Relaxed structures from a DFT study of randomly placed P atoms on Al sites in Al3Sc (Pm-3m); 5.8 per 100 lattice sites, or 8% of the Al sites

They can include metastable forms, forms that only their symmetry keeps from distorting, and reference structures, such as a clean host or a free molecule. Many lattices were held, and may come from another functional. Learned potentials proposed many of the starting structures, and made any amorphous part.

A periodic cell (144 Al, 12 P and 52 Sc atoms), relaxed in PBEsol with the lattice free:
208
Lattice="-0.0054 8.1299 -12.1703 0.0119 12.1928 8.1122 16.2511 0.0076 0.0124" pbc="T T T"
Al 6.099 8.118 -10.213
Al 0.001 10.157 -10.169
Al 4.05 10.157 -10.224
Al 8.128 10.156 -10.245
Al 2.04 8.107 -10.145
Al 10.147 8.125 -10.146
Al 14.213 8.122 -10.117
Al 12.197 10.146 -10.138
P 6.087 10.137 -8.182
Sc 0.003 12.183 -8.157
Al 6.074 6.099 -8.09
Al 10.079 6.124 -8.103
Al 14.29 6.1 -8.082
Al 2.082 6.151 -8.097
Sc 0.025 8.129 -8.12
Sc 4.146 8.223 -8.113
Sc 8.03 8.216 -8.123
Al 2.051 10.173 -8.127
Al 10.138 10.159 -8.135
Al 14.219 10.156 -8.11
Sc 4.154 12.096 -8.128
Sc 8.018 12.09 -8.138
Sc 12.186 12.185 -8.145
Al 2.032 14.226 -8.109
Al 6.08 14.152 -8.116
Sc 12.182 8.051 -8.018
Al 12.203 14.22 -6.182
Al 16.224 14.192 -6.153
Al 2.075 4.079 -6.08
Al 0.041 6.098 -6.079
Al 4.069 6.101 -6.082
P 12.269 6.124 -6.064
Al 10.09 8.144 -6.079
Al 2.059 8.158 -6.085
Al 14.283 8.154 -6.075
Al 0.021 10.181 -6.091
Al 12.177 10.16 -6.087
Al 2.029 12.206 -6.098
Al 10.156 12.192 -6.114
Al 14.21 12.178 -6.138
Al 4.028 14.231 -6.075
Al 8.157 14.22 -6.119
P 14.167 16.079 -6.146
Al 1.985 16.229 -6.062
Al 6.068 16.233 -6.074
Al 10.205 16.252 -6.133
Al 6.046 4.091 -6.04
Al 10.066 4.062 -6.01
Al 14.321 4.054 -6.048
Al 8.082 6.094 -6.044
Al 6.084 8.132 -6.031
Al 4.053 10.199 -6.02
Al 8.131 10.174 -6.036
Al 6.082 12.218 -6.025
Sc 12.206 4.173 -4.126
Al 2.058 6.164 -4.07
Sc 12.191 8.058 -4.129
Sc 0.016 8.153 -4.059
Al 2.019 10.208 -4.055
Al 14.209 10.171 -4.053
Sc 12.254 12.263 -4.057
Al 1.914 14.212 -4.07
Al 6.147 14.239 -4.058
Al 10.202 14.239 -4.068
Sc 12.38 16.141 -4.12
Sc 16.025 16.137 -4.113
Sc 8.15 16.255 -4.065
Al 6.084 18.252 -4.067
Al 10.196 18.262 -4.057
Sc 4.057 20.284 -4.069
Sc 12.207 20.312 -4.055
Sc 0.113 4.076 -3.973
Al 6.066 6.134 -4.031
Al 10.084 6.094 -4.033
Al 14.3 6.113 -4.043
Sc 8.113 8.147 -4.032
Sc 4.068 8.171 -4.033
Al 6.09 10.2 -4.03
Al 10.181 10.171 -4.037
Sc 8.154 12.213 -4.047
Sc 4.044 12.287 -3.969
Sc 16.145 12.281 -4.049
Al 2.009 18.25 -4.041
Al 14.217 18.305 -4.003
Sc 16.246 20.296 -4.046
Sc 4.019 4.073 -3.903
Sc 7.994 3.982 -3.83
Sc 3.968 16.133 -3.842
P 14.168 14.127 -3.652
Al 12.223 2.035 -2.063
Al 4.01 1.925 -2.035
P 8.387 1.959 -2.039
Al 16.245 1.98 -2.028
P 2.047 4.081 -2.032
Al 10.232 4.082 -2.037
Al 14.241 4.065 -2.039
P 5.965 4.165 -2.023
Al 12.197 6.133 -2.014
Al 0.017 6.169 -2.03
Al 4.052 6.227 -2.011
Al 8.135 6.168 -2.002
Al 10.158 8.141 -1.998
Al 2.049 8.187 -2.01
Al 6.094 8.169 -1.997
Al 14.217 8.156 -2.029
Al 4.066 10.191 -2.007
Al 8.138 10.173 -2.007
Al 12.19 10.173 -2.027
Al 16.24 10.198 -2.023
Al 1.977 12.195 -2.035
Al 6.155 12.232 -2.02
Al 10.191 12.21 -2.005
P 4.29 14.165 -2.007
Al 8.174 14.248 -2.016
Al 16.206 14.225 -1.964
Al 6.165 16.274 -2.018
Al 10.203 16.263 -2.019
P 1.947 16.415 -2.039
Al 0.036 18.284 -2.042
Al 4.085 18.336 -2.015
Al 8.142 18.31 -2.04
Al 12.189 18.273 -2.001
Al 14.195 12.21 -1.926
Al 12.19 14.235 -1.902
Al 14.212 16.256 -1.915
Sc 8.034 3.954 -0.211
Sc 4.02 4.052 -0.157
Sc 4.004 16.176 -0.172
Sc 0.094 4.063 -0.103
Sc 4.066 12.28 -0.072
Al 2.023 1.968 -0.001
Al 6.035 1.982 -0.034
Al 10.219 2.031 -0.033
Al 14.234 2.037 -0.01
Sc 12.211 4.077 -0.008
Al 6.083 6.076 -0.015
Al 10.143 6.104 0.005
Al 14.237 6.109 -0.013
Al 2.059 6.156 0.015
Sc 0.028 8.144 -0.008
Al 2.063 10.175 0
Al 10.083 10.16 0.022
Al 14.265 10.166 0.019
Al 6.089 10.252 0.021
Sc 0.015 12.2 0.008
Sc 8.137 12.222 0.023
Al 2.007 14.195 0.035
Al 14.218 14.245 0.042
Al 6.143 14.258 0.035
Sc 0.091 16.261 -0.041
Sc 8.13 16.273 0.029
Sc 8.033 8.143 0.096
Sc 4.153 8.155 0.095
Sc 12.186 8.217 0.07
Sc 12.179 12.121 0.123
Al 10.169 14.248 0.058
Sc 12.19 16.355 0.141
Al 6.081 4.038 1.914
Al 2.057 4.062 1.999
Al 10.134 4.069 1.996
Al 14.245 4.076 1.991
Al 4.059 6.025 2.021
Al 8.123 6.001 2.003
Al 0.026 6.101 2.01
Al 12.172 6.131 2.025
Al 10.099 8.119 2.049
Al 14.288 8.11 1.951
P 6.092 8.29 2.041
Al 0.059 10.163 1.996
Al 4.06 10.23 2.034
P 11.886 10.153 1.977
Al 2.048 12.2 2.03
Al 6.085 12.216 2.041
Al 14.292 12.204 2.018
Al 0.022 14.226 2.049
Al 4.069 14.251 2.026
Al 2.045 8.124 2.056
Al 8.107 10.233 2.065
Al 10.101 12.224 2.083
Al 12.221 14.223 2.073
Al 8.106 14.264 2.095
P 14.363 10.304 3.928
Al 10.156 6.102 4.039
Al 14.217 6.078 3.998
Sc 4.144 8.104 3.987
Sc 8.026 8.111 3.975
Sc 12.396 8.358 3.986
Sc 12.284 12.02 3.98
Al 2.037 14.168 4.035
Sc 16.092 8.227 4.117
Al 2.044 10.118 4.083
Al 6.082 10.205 4.064
Al 10.1 10.151 4.057
Sc 16.249 12.136 4.082
Sc 4.049 12.174 4.067
Al 6.019 14.197 4.051
Al 10.238 14.23 4.088
Al 14.248 14.229 4.071
Sc 8.122 12.261 4.154
Al 4.043 10.084 6.116
Al 8.138 10.133 6.08
Al 12.229 10.152 6.139
Al 16.238 10.158 6.147
Al 2.025 12.14 6.09
Al 6.052 12.135 6.088
Al 10.258 12.172 6.068
Al 14.232 12.207 6.101
Sc 8.149 12.242 8.012

A periodic cell (144 Al, 12 P and 52 Sc atoms), relaxed in PBEsol with the lattice free:
208
Lattice="-12.1432 -8.1707 -4.047 -8.0925 4.0685 12.1657 -4.0354 12.2494 -8.1179" pbc="T T T"
Al -14.17 4.077 -10.163
Al -12.14 6.116 -10.154
Al -6.096 10.203 -8.161
Al -14.172 -1.951 -8.115
Al -14.161 2.036 -8.107
Sc -16.275 3.966 -8.113
Sc -12.144 4.082 -8.116
Al -14.193 6.028 -8.137
Al -10.15 6.145 -8.129
Sc -8.101 8.144 -8.136
Sc -12.376 8.246 -8.001
Al -12.131 -2.089 -6.15
Al -6.075 8.169 -6.152
Al -8.139 10.215 -6.18
Al -4.031 10.215 -6.157
Al -6.086 12.264 -6.171
Al -14.125 0.004 -6.068
P -10.118 0.306 -6.139
Al -12.124 2.078 -6.071
Al -14.174 4.062 -6.083
Al -10.1 4.092 -6.07
Al -16.173 6.057 -6.087
Al -12.145 6.064 -6.091
Al -8.099 6.136 -6.077
Al -10.145 8.164 -6.105
Al -16.156 2.022 -6.014
Al -8.094 2.086 -6.032
Al -18.207 4.083 -6.037
P -14.185 7.851 -5.968
P -10.071 -2.178 -4.181
Sc -12.089 -4.04 -4.067
Sc -11.906 -0.115 -4.144
Sc -3.96 4.118 -4.143
Al -18.182 6.137 -4.083
Al -14.16 6.051 -4.051
Al -10.103 6.148 -4.067
Al -6.055 6.159 -4.066
Sc -16.089 8.213 -4.059
Sc -12.196 8.157 -4.132
Sc -8.012 8.261 -4.077
Sc -4.122 8.276 -4.065
Al -10.103 10.212 -4.081
P -6.073 10.211 -4.073
Sc -8.004 12.164 -4.083
Al -14.112 -2.032 -4.046
Sc -16.161 -0.012 -4.028
Sc -8.159 -0.002 -3.958
Al -18.203 2.023 -4.029
Al -14.116 2.002 -4.031
Al -10.112 2.08 -4.04
Al -6.061 2.083 -4.013
Sc -16.177 4.049 -4.04
Sc -12.129 4.072 -4.04
Sc -8.083 4.07 -3.992
Al -14.088 10.203 -4.039
P -6.043 -0.372 -2.051
Al -18.2 4.07 -2.064
Al -20.227 6.127 -2.091
Al -16.175 6.111 -2.082
Al -18.17 8.16 -2.084
Al -10.104 8.155 -2.051
Al -12.167 -6.137 -2.008
Al -14.114 -4.094 -1.997
Al -10.133 -4.147 -2.046
Al -12.101 -2.06 -2.015
Al -8.154 -2.129 -2.045
Al -16.148 -2.044 -2.007
Al -18.215 -0.001 -1.99
Al -14.106 -0.008 -2.019
Al -10.128 -0.015 -2.014
Al -16.16 2.023 -1.992
Al -12.135 2.011 -2.025
Al -4.039 2.101 -2.043
P -8.072 2.155 -2.049
Al -14.158 4.044 -2
Al -10.14 4.106 -2.023
Al -2.018 4.093 -2.043
Al -6.003 4.162 -2.049
Al -12.136 6.121 -2.035
Al -8.076 6.15 -2.036
Al -4.012 6.158 -2.044
Al -14.123 8.143 -2.022
Al -6.057 8.151 -1.979
P -16.111 10.035 -2.012
Al -12.092 10.153 -2.043
Al -8.097 10.203 -1.99
Al -10.088 12.249 -2.048
Sc -8.025 0.081 -0.232
Sc -4.134 -0.005 -0.099
Sc -8.082 4.053 -0.069
Sc -20.162 8.143 -0.093
Sc -16.261 8.094 -0.053
Sc -12.198 12.229 -0.095
Al -14.134 -6.123 0.009
Sc -16.161 -4.079 0.015
Al -6.133 -2.125 -0.048
Al -14.1 -2.049 0.027
Sc -12.039 -0.059 0.013
Sc -16.172 -0.016 0.023
Al -18.205 2.04 0.02
Al -14.149 2.023 0.036
Al -10.129 2.043 0.004
Al -6.021 2.101 -0.017
Al -2.021 2.058 -0.013
Sc -16.248 4.144 0.015
Sc -12.136 4.079 0.004
Sc -4.023 4.112 -0.004
Sc -20.141 4.175 -0.009
Al -22.236 6.123 -0.022
P -18.199 6.107 0.045
Al -14.17 6.108 0.008
Al -10.103 6.121 0.01
Al -6.052 6.136 0.013
Sc -12.121 8.14 0.004
Sc -8.084 8.164 0.009
Al -14.123 10.105 -0.011
Al -18.203 10.168 -0.022
Al -10.112 10.203 0.002
Sc -8.079 12.247 -0.014
Al -10.106 14.286 -0.028
Sc -11.914 -3.983 0.127
P -10.038 -1.855 0.253
Al -16.169 -6.123 2.029
Al -14.115 -4.092 2.04
Al -8.094 -1.946 2.038
Al -18.21 0.001 2.041
Al -6.09 0.01 1.991
Al -8.078 2.04 1.994
Al -4.023 2.04 2.02
Al -20.227 2.107 2.026
Al -22.238 4.102 2.026
Al -10.11 4.072 2.018
Al -6.054 4.085 2.017
Al -8.084 6.119 2.027
Al -14.153 8.136 2.037
Al -18.212 8.171 2.046
Al -10.11 8.164 2.046
Al -16.198 10.177 1.982
Al -12.13 10.187 2.021
Al -8.084 10.211 2.041
Al -18.245 12.191 2
Al -14.17 12.195 1.97
Al -10.112 12.254 2
Al -12.153 14.262 1.984
Al -16.161 -2.047 2.051
Al -12.108 -1.977 2.131
Al -14.122 -0.003 2.073
Al -10.082 0.039 2.084
Al -16.179 2.022 2.061
Al -12.138 2.011 2.06
Al -18.198 4.058 2.088
Al -14.183 4.057 2.059
Al -20.237 6.127 2.06
Al -16.173 6.107 2.094
Al -12.149 6.114 2.05
Sc -20.334 -0.022 3.961
Al -18.22 1.973 4.045
Al -6.038 2.023 4.032
Sc -8.084 4.072 4.05
Al -10.121 6.062 4.049
Al -14.148 10.179 4.027
Al -10.092 10.282 4.037
Sc -12.142 12.247 4.021
Sc -16.172 -4.016 4.129
Al -18.282 -2.064 4.052
Al -14.135 -2.042 4.078
Sc -16.202 -0.106 4.138
Sc -8.12 0.015 4.125
Al -14.174 2.009 4.074
Al -10.118 2.08 4.065
Sc -20.16 4.082 4.114
Sc -12.16 4.064 4.076
Al -14.168 6.111 4.096
Al -6.061 6.127 4.06
Al -18.207 6.17 4.071
Sc -16.18 8.16 4.062
Sc -8.174 8.168 4.145
Sc -16.271 4.065 4.162
Sc -12.045 8.16 4.15
Sc -12.034 -0.086 4.284
Al -18.293 -0.062 6.025
Al -18.267 -4.1 6.079
Al -20.275 -2.062 6.076
P -16.374 -2.089 6.09
Al -14.198 -0.02 6.091
P -10.009 0.145 6.072
Al -16.261 1.982 6.093
Al -12.197 2.085 6.118
Al -8.091 2.076 6.074
Al -14.228 4.056 6.142
Al -10.154 4.061 6.098
Al -6.046 4.074 6.083
Al -12.173 6.057 6.105
Al -8.105 6.059 6.071
P -10.12 8.14 6.083
Al -14.15 8.168 6.099
Al -12.132 10.278 6.079
Sc -12.046 -0.138 7.906
Sc -16.263 -0.104 8.03
Al -18.277 -2.091 8.108
Al -14.215 1.921 8.138
Al -10.158 2.056 8.099
Sc -8.114 4.059 8.096
Al -10.145 6.059 8.113
Sc -12.25 4.059 8.2
Al -12.182 1.909 10.094
Al -10.149 4.07 10.128
Sc -8.118 4.054 12.141

A periodic cell (144 Al, 12 P and 52 Sc atoms), relaxed in PBEsol with the lattice free:
208
Lattice="-4.0671 12.1965 -0.0063 0.0006 0.0088 -16.2007 -16.2666 -4.0649 0.0027" pbc="T T T"
Sc -16.247 -4.048 -16.193
Sc -8.156 0.004 -16.197
Sc -4.062 -0.007 -16.189
Al -14.254 1.996 -16.196
Al -2.013 6.031 -16.192
Al -18.264 6.14 -16.183
Al -14.256 6.148 -16.178
Sc -16.264 8.155 -16.19
Al -6.021 10.176 -16.196
Sc -8.117 8.24 -16.123
Al -16.258 -2.008 -14.184
Al -12.195 -2.028 -14.197
Al -8.157 -2.031 -14.174
Al -14.24 -0.007 -14.175
Al -10.198 0.013 -14.152
Al -6.143 0 -14.195
Al -1.951 0.007 -14.162
Al -12.22 2.013 -14.161
Al -8.154 2.039 -14.183
Al -4.069 2.013 -14.206
Al -18.248 4.061 -14.189
Al -14.272 4.056 -14.183
Al -10.205 4.066 -14.197
Al -6.102 4.077 -14.214
Al -2.017 4.053 -14.165
Al -12.226 6.086 -14.184
Al -8.133 6.122 -14.202
Al -4.045 6.085 -14.224
Al -18.284 8.144 -14.179
Al -10.217 8.124 -14.188
Al -6.003 8.138 -14.212
P -8.029 10.178 -14.2
Al -4.019 10.19 -14.171
Al -16.261 2.001 -14.144
Al -16.266 6.101 -14.141
Al -14.263 8.123 -14.142
P -14.247 -2.006 -12.358
Sc -4.066 -0.089 -12.261
Sc -8.126 8.219 -12.26
Sc -8.134 0.006 -12.155
Al -6.1 2.025 -12.174
Sc -12.204 4.052 -12.153
Sc -8.139 4.075 -12.18
Sc -4.084 4.068 -12.181
Al -18.282 6.136 -12.154
Al -14.261 6.099 -12.153
Al -10.171 6.101 -12.164
Al -6.109 6.122 -12.198
Al -2.052 6.062 -12.167
Sc -4.042 8.14 -12.175
Al -10.21 10.159 -12.151
Al -6.008 10.203 -12.179
Al -10.108 -2.031 -12.123
Al -14.195 1.987 -12.147
Al -10.188 2.012 -12.144
Al -2.103 2.039 -12.14
Sc -16.268 3.968 -12.052
Sc -12.201 8.125 -12.146
Sc -16.19 -3.857 -12.031
Sc -12.266 -0.173 -12.034
Sc -16.205 -0.094 -11.966
Sc -16.33 8.309 -12.04
Al -6.112 4.074 -10.205
Al -8.116 6.124 -10.198
Al -4.111 6.106 -10.188
Al -6.119 8.155 -10.207
Al -10.117 0.004 -10.104
Al -6.091 0.01 -10.145
Al -2.112 0.014 -10.139
P -16.34 1.964 -10.113
Al -12.159 2.008 -10.106
Al -4.1 2.038 -10.132
Al -8.131 2.061 -10.119
Al -18.376 4.093 -10.114
Al -14.178 4.066 -10.121
Al -10.124 4.06 -10.114
Al -2.187 4.055 -10.092
Al -16.265 6.102 -10.122
Al -12.17 6.093 -10.116
Al -18.295 8.073 -10.065
Al -14.155 8.122 -10.107
Al -10.136 8.128 -10.12
Al -12.176 10.163 -10.114
Al -8.138 10.156 -10.144
Al -4.076 10.19 -10.127
P -16.589 -1.96 -10.041
P -11.942 -2.015 -10.032
Al -14.196 0.034 -10.047
P -6.145 6.208 -8.424
Sc -16.281 -3.969 -8.174
Sc -16.228 0.016 -8.154
Sc -16.282 3.964 -8.188
Sc -16.256 8.201 -8.167
Al -14.245 -2.047 -8.113
Al -10.1 -2.023 -8.105
Sc -12.267 -0.056 -8.068
Sc -8.121 0.011 -8.092
Sc -4.074 0.006 -8.092
Al -6.103 2.002 -8.117
Al -10.143 2.05 -8.098
Al -2.132 2.079 -8.102
Sc -12.184 4.069 -8.097
Al -10.113 6.049 -8.108
Al -18.315 6.077 -8.08
Al -14.23 6.104 -8.093
Al -2.123 6.075 -8.083
Sc -4.166 8.063 -8.095
Al -10.138 10.202 -8.112
Al -6.103 10.177 -8.106
Al -14.197 2.061 -8.044
Sc -7.925 4.173 -8.015
Sc -4.291 4.185 -8.001
Sc -12.09 8.131 -8.018
Sc -8.127 8.088 -8.029
Al -12.188 -2.075 -6.09
Al -16.276 -2.05 -6.111
Al -8.124 -1.977 -6.067
Al -10.185 0.023 -6.086
Al -6.093 0.011 -6.059
Al -2.03 0.012 -6.077
P -14.252 0.07 -6.085
Al -8.148 2.022 -6.079
Al -4.09 2.028 -6.059
Al -16.302 2.073 -6.089
Al -12.17 2.09 -6.073
Al -18.297 4.068 -6.068
Al -14.259 4.081 -6.063
Al -10.138 4.061 -6.069
Al -2.064 4.072 -6.093
Al -12.19 6.044 -6.065
Al -16.264 6.083 -6.106
Al -18.3 8.114 -6.116
Al -14.216 8.127 -6.1
P -10.132 8.171 -6.07
Al -8.117 10.228 -6.055
Al -4.07 10.16 -6.088
P -6.089 4.089 -5.953
Al -8.113 6.117 -6.02
Al -4.076 6.139 -5.98
Al -6.092 8.159 -6.011
Sc -16.257 -4.059 -4.064
Al -14.224 -2.073 -4.063
Al -10.16 -2.022 -4.059
Sc -16.194 -0.009 -4.14
Sc -12.275 0.003 -4.136
Sc -8.14 0.012 -4.054
Al -14.249 2.045 -4.067
Al -1.99 2.048 -4.071
Sc -8.079 4.072 -4.083
Al -2.03 6.028 -4.066
Al -18.282 6.139 -4.087
Al -14.234 6.152 -4.073
Sc -16.257 8.14 -4.077
Sc -12.111 8.14 -4.14
Sc -8.196 8.153 -4.098
Sc -4.069 0.098 -3.958
Al -10.187 2.043 -4.05
Al -6.155 2.012 -4.036
Sc -4.141 3.981 -4.003
Sc -12.288 4.075 -3.969
Al -10.163 6.052 -4.035
Al -6.093 6.142 -3.993
Al -10.153 10.23 -4.033
Al -6.094 10.175 -4.048
Sc -16.272 4.065 -3.918
Sc -3.966 8.127 -3.947
Al -1.994 4.04 -2.059
Al -14.214 8.159 -2.051
Al -16.257 -2.034 -2.042
Al -12.193 -2.024 -2.043
Al -8.133 -2.031 -2.036
Al -14.223 -0.024 -2.046
Al -10.186 -0.008 -2.044
Al -6.144 0.002 -1.997
Al -1.994 0.002 -2.016
Al -16.265 1.918 -2.044
Al -12.193 1.978 -2.039
Al -8.178 2.038 -2.021
P -4.042 2.014 -2.016
P -14.273 4.037 -2.036
P -18.253 4.065 -2.029
Al -10.189 4.074 -2.027
Al -6.164 4.075 -2.017
Al -4.07 6.018 -2.026
Al -8.135 6.129 -2.009
Al -16.252 6.206 -2.035
Al -12.197 6.161 -2.037
Al -10.155 8.148 -2.026
Al -6.091 8.138 -2.011
Al -18.287 8.153 -2.037
Al -8.113 10.179 -2.013
Al -4.055 10.213 -2.034
Sc -4.066 3.956 -0.095
Sc -16.264 4.054 -0.15
Sc -12.31 4.063 -0.085
Sc -3.939 8.113 -0.097
Al -14.226 -2.032 0.003
Al -10.169 -2.03 -0.01
Sc -16.261 -0.024 0
Sc -12.208 -0.01 0
Al -10.202 2.034 0
Al -6.153 2.014 -0.003
Al -2.001 2.009 -0.004
Sc -8.161 4.069 -0.002
Al -10.18 6.107 -0.012
Al -6.091 6.103 -0.014
Sc -12.213 8.133 -0.006
Al -10.204 10.169 -0.013
